Relaxed structures from a DFT study of Si on P's site at the Ga core of the 30° Shockley partial in GaP (F-43m)

They can include metastable forms and reference structures, such as a clean host or a free molecule. Learned potentials proposed many of the starting structures, and made any amorphous part.

The defect in the dipole's cell (Ga288P287Si, charge +1), relaxed in r2SCAN:
576
Lattice="20.6184 -18.908 0.9328 19.5518 18.908 -0.8187 0 0 15.4207" pbc="T T T"
P 12.015 9.037 -0.34
Ga 27.62 9.829 -0.274
P 16.533 5.896 -0.171
Ga 25.436 6.682 -0.191
P 18.737 9.035 -0.157
P 25.408 9.036 -0.199
Ga 14.258 9.818 -0.224
Ga 20.964 9.817 -0.15
P 14.282 12.187 -0.204
P 21.072 2.743 -0.054
Ga 16.598 3.54 -0.104
Ga 23.287 3.531 -0.078
P 23.223 5.89 -0.136
Ga 18.763 6.676 -0.139
P 20.966 12.177 -0.122
Ga 16.524 12.968 -0.132
Ga 23.186 12.962 -0.147
P 16.585 15.334 -0.053
P 23.209 15.321 -0.078
Ga 18.829 16.133 -0.026
P 12.472 -0.442 0.142
P 18.975 -0.397 0.076
Ga 14.628 0.396 0.058
Ga 21.193 0.385 0.067
Ga 12.494 -2.807 0.277
Ga 25.849 -2.745 0.259
P 28.169 -6.681 0.397
Ga 10.315 -6.056 0.448
P 30.425 -3.486 0.402
Ga 30.413 -5.865 0.481
P 10.346 -3.742 0.454
P 8.069 -6.738 0.57
Ga 5.861 -2.789 0.684
Ga 32.687 -2.758 0.779
P 5.904 -0.413 0.819
Ga 3.756 0.424 0.922
P 32.993 -0.386 1.076
P 39.631 -0.405 1.054
Ga 37.43 0.403 1.105
P 4.058 2.772 1.149
Ga 6.329 3.54 1.216
P 6.384 5.901 1.319
Ga 33.225 3.661 1.389
P 33.221 5.992 1.456
Ga 8.639 6.655 1.503
P 9.212 -0.602 1.613
Ga 31.005 0.646 1.572
P 10.986 2.694 1.626
P 31.016 2.943 1.579
Ga 28.759 6.728 1.616
P 28.746 9.073 1.635
Ga 10.893 9.844 1.564
Ga 13.214 3.527 1.737
P 13.162 5.888 1.662
P 26.557 5.914 1.731
Ga 15.399 6.675 1.742
P 15.384 9.038 1.717
Ga 24.296 9.817 1.737
P 17.725 2.747 1.847
Ga 26.604 3.556 1.776
P 19.883 5.89 1.797
Ga 22.105 6.674 1.788
P 22.077 9.032 1.774
Ga 17.619 9.819 1.768
P 17.634 12.182 1.796
P 24.292 12.173 1.762
Ga 19.865 12.969 1.816
P 24.408 2.746 1.854
Ga 19.948 3.532 1.859
P 19.915 15.331 1.892
Ga 22.143 16.131 1.877
P 15.653 -0.399 2.038
P 22.346 -0.4 1.995
Si 29.009 -0.402 2.037
Ga 11.304 0.372 1.995
Ga 17.864 0.393 2
Ga 24.567 0.386 1.97
P 18.013 -16.137 2.102
Ga 20.241 -15.34 2.077
P 20.243 -3.538 2.114
Ga 15.78 -2.757 2.135
Ga 22.468 -2.757 2.122
P 20.297 -12.981 2.156
Ga 15.887 -12.157 2.206
Ga 22.53 -12.197 2.171
P 15.877 -9.808 2.237
P 22.549 -9.836 2.202
Ga 24.785 -9.058 2.249
Ga 18.098 -9.031 2.198
P 18.073 -6.676 2.186
P 24.777 -6.697 2.227
Ga 20.298 -5.896 2.175
P 13.574 -3.559 2.221
P 26.997 -3.555 2.218
Ga 13.614 -5.917 2.26
Ga 27.012 -5.91 2.299
Ga 9.189 -2.889 2.305
Ga 29.246 -2.743 2.287
P 29.278 -9.873 2.397
Ga 11.419 -9.068 2.365
P 11.405 -6.721 2.395
P 31.528 -6.683 2.453
Ga 6.955 -5.958 2.509
Ga 33.776 -5.923 2.645
P 6.973 -3.608 2.558
Ga 7.212 0.39 2.626
P 33.822 -3.55 2.716
Ga 36.085 -2.779 2.81
P 2.728 -0.408 2.854
Ga 0.533 0.405 2.906
P 36.274 -0.407 3.008
Ga 34.096 0.444 3.051
P 7.499 2.707 3.132
P 34.252 2.8 3.298
Ga 32.103 6.728 3.411
Ga 9.78 3.441 3.479
Ga 29.845 3.651 3.524
P 9.774 5.829 3.462
P 29.875 5.984 3.536
P 12.014 9.034 3.518
Ga 12.013 6.655 3.566
Ga 14.254 9.823 3.632
Ga 27.629 9.839 3.575
P 14.351 2.74 3.706
P 27.686 2.802 3.735
P 16.527 5.889 3.685
P 23.226 5.894 3.715
Ga 18.76 6.672 3.717
Ga 25.438 6.692 3.662
P 18.739 9.034 3.698
P 25.414 9.047 3.654
Ga 20.967 9.819 3.704
P 14.274 12.195 3.652
P 20.977 12.182 3.732
Ga 16.516 12.969 3.723
Ga 23.202 12.971 3.706
P 21.075 2.745 3.796
Ga 16.589 3.529 3.754
Ga 23.287 3.535 3.772
P 16.568 15.335 3.802
P 23.254 15.336 3.773
Ga 18.81 16.13 3.828
P 19.008 -0.401 3.918
Ga 14.476 0.391 3.935
Ga 21.215 0.388 3.903
Ga 27.824 0.45 3.881
P 21.333 -16.137 4
Ga 16.927 -15.33 4.048
Ga 23.573 -15.341 4.016
Ga 19.118 -2.758 4.031
P 12.232 -0.418 4.039
P 25.644 -0.398 3.95
P 16.966 -12.97 4.122
P 23.639 -12.982 4.102
Ga 19.192 -12.186 4.093
P 19.202 -9.826 4.124
Ga 21.432 -9.044 4.126
P 21.415 -6.684 4.112
Ga 16.956 -5.903 4.116
Ga 23.648 -5.906 4.138
P 16.904 -3.546 4.059
P 23.601 -3.544 4.072
Ga 12.441 -2.771 4.136
Ga 25.837 -2.758 4.101
Ga 25.883 -12.206 4.169
P 25.912 -9.841 4.19
Ga 14.761 -9.046 4.178
P 14.739 -6.693 4.172
P 12.546 -9.841 4.26
Ga 28.156 -9.062 4.3
P 28.164 -6.687 4.255
Ga 10.26 -5.898 4.311
P 10.222 -3.508 4.324
P 30.424 -3.511 4.281
P 8.061 -6.717 4.423
Ga 30.409 -5.887 4.362
Ga 5.934 -2.79 4.532
Ga 32.682 -2.78 4.645
P 6.184 -0.423 4.628
Ga 3.938 0.396 4.743
P 39.559 -0.407 4.911
P 32.929 -0.399 4.957
Ga 37.36 0.407 4.968
P 4.089 2.758 4.994
Ga 6.348 3.528 5.057
P 6.394 5.894 5.163
Ga 33.202 3.63 5.265
P 33.203 5.968 5.325
Ga 30.925 0.626 5.397
Ga 8.644 6.653 5.352
Ga 10.896 9.838 5.425
P 10.945 2.67 5.506
P 30.973 2.914 5.451
P 13.151 5.871 5.522
Ga 28.75 6.734 5.481
P 28.743 9.077 5.486
Ga 13.195 3.503 5.602
P 26.545 5.931 5.594
Ga 15.392 6.666 5.596
Ga 22.106 6.672 5.642
P 15.381 9.032 5.569
P 22.076 9.029 5.628
Ga 17.618 9.816 5.62
Ga 24.294 9.812 5.593
P 17.635 12.18 5.645
P 24.287 12.167 5.622
P 17.73 2.747 5.698
P 24.388 2.749 5.713
Ga 19.951 3.531 5.711
Ga 26.576 3.582 5.652
P 19.885 5.889 5.651
Ga 19.867 12.968 5.664
P 19.92 15.332 5.733
Ga 22.148 16.136 5.715
P 15.674 -0.405 5.834
Ga 17.879 0.391 5.819
Ga 24.498 0.389 5.839
Ga 20.229 -15.338 5.936
P 22.299 -0.406 5.86
P 28.944 -0.398 5.872
P 17.997 -16.137 5.964
P 20.291 -12.979 6.013
Ga 22.524 -12.19 6.028
P 18.066 -6.683 6.047
Ga 20.29 -5.903 6.033
P 13.577 -3.565 6.043
P 20.233 -3.545 5.974
Ga 15.782 -2.762 5.974
Ga 22.456 -2.763 5.978
Ga 11.178 0.363 6.045
Ga 15.873 -12.171 6.067
P 15.868 -9.819 6.099
P 22.549 -9.83 6.058
Ga 24.786 -9.053 6.106
Ga 18.091 -9.04 6.057
P 24.78 -6.689 6.083
Ga 13.617 -5.922 6.1
P 26.983 -3.537 6.076
Ga 29.229 -2.757 6.142
Ga 11.418 -9.073 6.187
P 11.407 -6.727 6.186
Ga 27.019 -5.906 6.157
P 29.28 -9.876 6.252
P 31.532 -6.693 6.321
Ga 6.949 -5.97 6.375
Ga 9.158 -2.887 6.373
Ga 33.775 -5.915 6.508
P 6.95 -3.624 6.451
P 33.814 -3.54 6.591
P 2.754 -0.4 6.639
Ga 36.078 -2.773 6.67
Ga 0.549 0.405 6.705
Ga 7.084 0.408 6.679
P 36.225 -0.401 6.876
Ga 34.023 0.436 6.991
P 7.463 2.735 7.009
P 9.157 -0.596 7.06
P 34.231 2.793 7.175
Ga 9.758 3.46 7.348
P 9.767 5.841 7.321
Ga 32.086 6.741 7.276
Ga 29.847 3.634 7.429
P 29.865 5.976 7.39
Ga 12.011 6.656 7.423
P 12.017 9.033 7.376
Ga 27.619 9.829 7.43
P 16.534 5.895 7.539
Ga 25.429 6.69 7.53
P 25.406 9.042 7.514
Ga 14.259 9.82 7.484
P 14.283 12.19 7.502
P 14.375 2.739 7.559
P 27.684 2.78 7.57
Ga 16.6 3.538 7.606
Ga 23.278 3.533 7.637
P 23.219 5.891 7.575
Ga 18.764 6.674 7.571
P 18.738 9.034 7.552
Ga 20.965 9.816 7.559
P 20.967 12.176 7.586
Ga 16.526 12.969 7.574
Ga 23.187 12.962 7.561
P 16.586 15.333 7.646
P 23.209 15.32 7.629
Ga 27.801 0.43 7.747
P 21.066 2.743 7.656
Ga 18.829 16.134 7.676
P 21.339 -16.139 7.843
P 18.966 -0.4 7.783
P 25.62 -0.404 7.775
Ga 14.63 0.395 7.768
Ga 21.179 0.385 7.772
Ga 16.907 -15.336 7.91
Ga 23.581 -15.344 7.858
P 23.643 -12.984 7.948
P 16.886 -3.542 7.916
P 23.59 -3.549 7.927
Ga 19.104 -2.757 7.889
P 12.473 -0.443 7.852
P 16.96 -12.976 7.981
Ga 19.186 -12.19 7.95
Ga 25.889 -12.214 8.018
P 19.201 -9.831 7.98
P 25.915 -9.845 8.044
Ga 14.749 -9.042 8.036
Ga 21.43 -9.048 7.983
P 14.724 -6.686 8.03
P 21.414 -6.688 7.967
Ga 16.944 -5.9 7.973
Ga 23.645 -5.909 7.995
Ga 12.494 -2.808 7.987
Ga 25.818 -2.76 7.967
P 12.525 -9.816 8.117
P 28.165 -6.683 8.112
P 30.424 -3.475 8.136
Ga 28.158 -9.062 8.154
Ga 10.315 -6.057 8.157
Ga 30.406 -5.865 8.21
P 10.346 -3.743 8.164
P 8.069 -6.738 8.276
Ga 5.862 -2.79 8.392
Ga 32.69 -2.711 8.523
P 5.905 -0.413 8.525
Ga 3.758 0.425 8.625
P 39.621 -0.403 8.744
Ga 37.415 0.402 8.793
P 32.843 -0.352 8.888
P 4.06 2.772 8.857
Ga 6.331 3.54 8.926
P 6.385 5.901 9.029
Ga 33.158 3.618 9.139
P 33.199 5.962 9.178
Ga 8.64 6.655 9.214
P 9.213 -0.602 9.323
P 10.987 2.693 9.337
P 30.949 2.891 9.322
Ga 28.746 6.744 9.332
P 28.74 9.085 9.342
Ga 10.895 9.846 9.277
Ga 13.216 3.524 9.447
P 13.164 5.884 9.373
P 26.551 5.912 9.446
P 15.386 9.037 9.424
Ga 26.598 3.553 9.52
P 19.882 5.89 9.509
Ga 15.401 6.674 9.451
Ga 22.104 6.674 9.503
P 22.076 9.033 9.485
Ga 17.621 9.819 9.477
Ga 24.294 9.821 9.45
P 17.636 12.182 9.503
P 24.291 12.176 9.473
Ga 19.866 12.969 9.523
P 17.725 2.747 9.559
P 24.397 2.748 9.57
Ga 19.947 3.531 9.573
P 19.916 15.332 9.596
Ga 22.143 16.131 9.584
P 15.654 -0.4 9.749
P 22.31 -0.406 9.708
P 28.877 -0.398 9.653
Ga 11.306 0.371 9.706
Ga 17.865 0.392 9.713
Ga 24.513 0.388 9.694
P 18.007 -16.14 9.81
Ga 20.235 -15.342 9.784
P 20.232 -3.544 9.826
Ga 15.781 -2.757 9.846
Ga 22.455 -2.763 9.836
P 20.295 -12.982 9.866
Ga 15.865 -12.173 9.923
Ga 22.529 -12.197 9.881
P 15.868 -9.821 9.949
P 22.549 -9.836 9.912
Ga 18.09 -9.04 9.91
P 18.067 -6.683 9.898
P 24.776 -6.694 9.938
Ga 20.291 -5.902 9.886
P 13.574 -3.559 9.932
P 26.969 -3.544 9.931
Ga 24.786 -9.057 9.96
Ga 13.613 -5.917 9.971
Ga 27.012 -5.908 10.013
Ga 9.189 -2.889 10.015
Ga 29.198 -2.725 9.982
Ga 30.93 0.632 9.951
P 29.28 -9.872 10.109
Ga 11.417 -9.067 10.078
P 11.404 -6.72 10.106
P 31.534 -6.68 10.166
Ga 6.955 -5.959 10.217
P 6.972 -3.608 10.267
Ga 7.21 0.389 10.336
Ga 33.784 -5.918 10.354
P 33.84 -3.551 10.426
Ga 36.104 -2.778 10.517
P 2.73 -0.408 10.555
Ga 0.535 0.406 10.599
P 36.332 -0.416 10.707
Ga 34.143 0.374 10.781
P 7.499 2.707 10.842
P 34.25 2.761 11.011
Ga 32.094 6.734 11.126
Ga 9.78 3.44 11.189
P 9.775 5.829 11.172
P 12.018 9.03 11.226
Ga 29.878 3.702 11.265
P 29.858 6.025 11.25
Ga 12.014 6.653 11.275
Ga 14.258 9.819 11.34
Ga 27.627 9.844 11.287
P 14.352 2.739 11.418
P 27.725 2.76 11.427
P 16.528 5.889 11.396
P 23.226 5.893 11.429
Ga 18.76 6.673 11.429
Ga 25.438 6.693 11.378
P 18.738 9.035 11.409
P 25.412 9.048 11.366
Ga 20.966 9.821 11.416
P 14.281 12.188 11.358
P 20.976 12.184 11.442
Ga 16.522 12.966 11.432
Ga 23.2 12.974 11.418
P 21.075 2.745 11.511
Ga 16.589 3.529 11.466
Ga 23.287 3.534 11.494
P 16.579 15.329 11.51
P 23.252 15.338 11.484
Ga 18.818 16.129 11.537
P 19.006 -0.4 11.636
P 25.607 -0.406 11.649
Ga 14.477 0.39 11.647
Ga 21.212 0.388 11.63
Ga 27.8 0.375 11.591
P 21.334 -16.136 11.704
Ga 23.574 -15.34 11.723
Ga 19.118 -2.757 11.746
Ga 16.907 -15.338 11.755
P 16.964 -12.977 11.831
P 23.642 -12.98 11.811
Ga 19.188 -12.189 11.802
P 19.201 -9.829 11.834
Ga 21.43 -9.047 11.837
P 21.412 -6.687 11.822
Ga 16.956 -5.902 11.827
P 23.589 -3.55 11.785
P 16.904 -3.546 11.77
Ga 12.441 -2.77 11.847
Ga 25.817 -2.759 11.828
P 12.233 -0.418 11.75
Ga 25.885 -12.202 11.879
P 25.916 -9.835 11.9
Ga 14.76 -9.043 11.889
P 14.739 -6.691 11.883
Ga 23.644 -5.909 11.852
P 12.546 -9.835 11.971
Ga 28.161 -9.053 12.009
P 28.172 -6.673 11.963
Ga 10.259 -5.896 12.021
P 10.221 -3.506 12.034
P 30.441 -3.452 11.969
P 8.059 -6.713 12.134
Ga 30.413 -5.845 12.055
Ga 5.933 -2.79 12.243
P 6.18 -0.423 12.338
Ga 32.732 -2.742 12.358
Ga 31.009 0.623 12.447
Ga 3.933 0.397 12.452
P 39.596 -0.41 12.615
P 33.071 -0.41 12.727
Ga 37.41 0.406 12.664
P 4.087 2.759 12.703
Ga 6.346 3.528 12.766
P 6.394 5.894 12.872
Ga 33.192 3.627 12.959
P 33.213 5.97 13.029
P 31 2.876 13.133
Ga 8.644 6.655 13.061
Ga 10.896 9.845 13.125
P 10.944 2.67 13.216
P 13.151 5.871 13.233
Ga 28.747 6.751 13.196
P 28.741 9.09 13.203
Ga 13.194 3.503 13.312
Ga 26.607 3.556 13.341
P 26.553 5.916 13.296
Ga 15.392 6.666 13.307
P 15.381 9.032 13.28
P 22.076 9.031 13.34
Ga 17.618 9.816 13.333
Ga 24.294 9.814 13.304
P 24.286 12.168 13.334
P 17.73 2.748 13.411
P 24.406 2.747 13.426
Ga 19.951 3.532 13.425
P 19.885 5.89 13.363
Ga 22.106 6.673 13.355
P 17.635 12.18 13.359
Ga 19.866 12.969 13.377
P 19.919 15.333 13.448
Ga 22.147 16.137 13.428
P 15.674 -0.404 13.547
P 29.077 -0.333 13.475
Ga 17.879 0.393 13.536
Ga 20.233 -15.335 13.641
P 22.319 -0.403 13.58
Ga 24.528 0.387 13.574
P 18.008 -16.135 13.663
P 20.297 -12.976 13.721
Ga 22.528 -12.187 13.737
Ga 20.293 -5.899 13.745
P 20.237 -3.541 13.688
Ga 15.783 -2.76 13.686
Ga 22.461 -2.76 13.697
Ga 15.876 -12.167 13.773
P 15.873 -9.815 13.808
P 22.553 -9.826 13.767
Ga 18.094 -9.036 13.767
Ga 24.791 -9.046 13.816
P 18.069 -6.679 13.758
P 24.789 -6.681 13.793
Ga 13.618 -5.919 13.81
P 13.577 -3.563 13.753
P 27.002 -3.52 13.78
Ga 29.238 -2.679 13.821
Ga 11.176 0.363 13.755
Ga 11.418 -9.067 13.897
P 11.407 -6.722 13.896
Ga 27.028 -5.888 13.865
P 29.281 -9.873 13.959
P 31.535 -6.685 14.011
Ga 6.949 -5.97 14.088
Ga 9.157 -2.886 14.084
Ga 33.783 -5.926 14.213
P 6.948 -3.623 14.163
P 33.839 -3.56 14.291
Ga 36.098 -2.776 14.379
P 2.757 -0.4 14.355
Ga 0.553 0.406 14.424
Ga 7.08 0.408 14.39
P 36.33 -0.411 14.587
Ga 34.161 0.439 14.635
P 7.46 2.735 14.719
P 9.154 -0.595 14.77
P 34.266 2.799 14.86
P 9.765 5.842 15.03
Ga 32.096 6.751 14.969
Ga 9.756 3.461 15.058
Ga 29.881 3.634 15.064
P 29.88 5.979 15.092
Ga 12.009 6.659 15.131
P 14.374 2.74 15.27
P 27.719 2.784 15.266
Ga 27.957 0.434 15.426
P 25.72 -0.385 15.483
P 21.339 -16.137 15.554
Ga 16.929 -15.327 15.611
Ga 23.581 -15.343 15.569
P 16.889 -3.538 15.627
P 23.613 -3.537 15.638
Ga 19.107 -2.753 15.601
P 16.973 -12.968 15.686
P 23.644 -12.983 15.658
Ga 19.196 -12.183 15.658
Ga 25.889 -12.213 15.727
P 19.208 -9.824 15.689
Ga 14.754 -9.036 15.743
Ga 21.436 -9.041 15.692
P 14.727 -6.681 15.74
P 21.422 -6.681 15.677
Ga 16.947 -5.896 15.683
Ga 23.654 -5.899 15.705
P 12.53 -9.807 15.824
P 25.916 -9.844 15.753
Ga 28.159 -9.059 15.861
